Computed values

r2SCAN+rVV10 run on Ba2ZnGe2O7 (P-421m) finished: effective mass of electrons = 0.40 m_e